DFT results

| compound | system | theory | remark | result |
|---|---|---|---|---|
| bare TiN(100) slab | reaction [C4H9S]* + MoO2Br2 → Br* + [C4H9S]MoO2Br* at a full inhibitor layer of butanethiol (bound by BuSH → C4H9S* + ½ H2; 5.6 per nm²), less one molecule per cell,, 1.78 nm² cell, gas at 10 Pa | transition-state theory on rev-vdW-DF2//r2SCAN+rVV10 | not checked against measurements; a higher saddle may lie on the way; from a constrained structure, not a true saddle; in the adsorbed product the ligand only bridges to the surface; other bonds change too; the reference layer relaxed to a lower form; the top may be a constrained point on the way into the layer; with estimated vibrations | log10(k_rev/s⁻¹) at 400 °C -0.5 |
| the reaction Ru(cod)(CO)3(g) + 19 O3(g) → Ru(s) + 11 CO2(g) + 6 H2(g) + 19 O2(g) | cod: 1,5-cyclooctadiene | optB88-vdW//rev-vdW-DF2 | this method missed its lab check, putting depositions too far uphill | electronic contribution to the reaction energy -64.17 eV; ΔrG at 200 °C, pi = 1 bar for every gas -75.30 eV; ΔrG at 300 °C, pi = 1 bar for every gas -77.45 eV; ΔrG at 400 °C, pi = 1 bar for every gas -79.58 eV |